Computed values

| formula | symmetry | system | functional | substitutional energy [eV] |
|---|---|---|---|---|
| Sc$_{2}$S$_{3}$ | - | substitutional F on the S site (FS) (3-fold site) in a sheet, 1 in 21 | SevenNet-l3i5 (machine-learned potential) | -3.06 |
| PtBr$_{2}$I$_{2}$ | C2/m | substitutional Se on the Br site (SeBr), 1 in 10 | HSE06+D3(BJ) | 1.67 |